First-principles data

LaAgGa2 (Cmcm) by PET-OMat-S (machine-learned potential) => E_f -0.51 eV/atom
tetragonal intermetallic Fe₈Ga (I4/mmm, No. 139) by MACE-MPA-0 (machine-learned potential) => E_f -0.04 eV/atom
rhombohedral gold indium silicide (Au₁₂InSi) (R3̄, No. 148) by HSE06 (remark: doubtful: it includes the strain energy of another functional's geometry) => E_f 0.02 eV/atom
rhombohedral HfO₆SiSn₂ (R3, No. 146), two-dimensional crystal, 1L by optB88-vdW (remark: doubtful: it includes the strain energy of another functional's geometry) => E_f -2.39 eV/atom
tetragonal intermetallic Fe₃Co₂Pt₇Ni₂ (P4/mmm, No. 123) by LDA (remark: doubtful: it includes the strain energy of another functional's geometry) => E_f -0.10 eV/atom
CaPdGe (P21/c) by LDA (remark: doubtful: it includes the strain energy of another functional's geometry) => E_f -0.83 eV/atom
monoclinic intermetallic PtPd₂Au (C2/m, No. 12) by PET-OMat-S (machine-learned potential) => E_f -0.05 eV/atom
orthorhombic As₄Cd₂Ge (Pnma, No. 62) by HSE06 (remark: doubtful: it includes the strain energy of another functional's geometry) => E_f -0.16 eV/atom
orthorhombic CrIn₂O₈Te (Cmmm, No. 65) by MS0 (remark: doubtful: it includes the strain energy of another functional's geometry) => E_f -1.62 eV/atom
SrPdP (P213) by PBEsol => E_f -1.03 eV/atom
tetragonal intermetallic CaSc₄Ni₅ (P4/mmm, No. 123) by PBEsol => E_f -0.40 eV/atom
monoclinic MnP₂Rb₂S₆ (P2₁/c, No. 14) by HSE06 => E_f -0.92 eV/atom